Computed values

1. Bi2TeO6 [Cmce, orthorhombic]: r²SCAN average electron effective mass 0.51 m_e
2. VCrFeSi [F-43m, cubic]: r²SCAN Fermi-level density of states 0.51 per eV per atom
3. Rb4NaCd3F12 [Im-3m, cubic]: r²SCAN formation energy from the elements -2.64 eV/atom
4. TlScSnTe3 [P21/m, monoclinic]: r2SCAN+rVV10 average Bader charge of Tl 0.51 e, average Bader charge of Sc 1.69 e, average Bader charge of Sn 0.51 e, average Bader charge of Te -0.90 e